gas-phase reaction Ti(tBu)(NMe2)3 → Ti(NMe2)3 + tBu
functional: a collision-limit estimate on PBE0-D3(BJ)
remark: not checked against measurements
log10 of an upper bound on the high-pressure rate constant in s⁻¹ (200 °C): -2.3
log10 of an upper bound on the high-pressure rate constant in s⁻¹ (300 °C): 1.6
log10 of an upper bound on the high-pressure rate constant in s⁻¹ (400 °C): 4.4

SiHN(CH3)2* dissociation into N(CH3)2* and SiH* on the Ni/Si-terminated NiSi(111) surface
functional: RPBE//rev-vdW-DF2
activation barrier from the adsorbed reactant: 0.05 eV

a-SiCN:H with 21 at.% H (modeled as Si46N32C26H28), reaction Si-H + NH3 → Si-NH2 + H2 of one molecule with one Si-H bond, reaction at Si having 1 Si–H, 1 Si–N and 2 Si–C bonds, cleaving a representative 1.48 Å bond to H that is coordinated to 1 Si
functional: transition-state theory on r2SCAN+rVV10
remark: not checked against measurements; the glass is a bond-switching model; this glass's gap and easiest reactions may be those of defects; no tunnelling or back reaction
log10 of the rate constant in s⁻¹ (once the molecule is beside the bond, 400 °C): -4.9
log10 of the rate per bond in s⁻¹ (in equilibrium with the gas at 1 bar, 400 °C): -8.9
log10 of the rate constant in s⁻¹ (once the molecule is beside the bond, 900 °C): 2.1
log10 of the rate per bond in s⁻¹ (in equilibrium with the gas at 1 bar, 900 °C): -2.7

AlH2F* → AlHF* + H* on W(110)
functional: r2SCAN+rVV10//rev-vdW-DF2
remark: the same calculation in rev-vdW-DF2 missed its lab check; no saddle, as the path falls straight to the products; the top lies below the separated reactants or products
energy of the proposed path's top above the adsorbed reactant: -0.03 eV
energy of the proposed path's top relative to the gas-phase reactant: -3.82 eV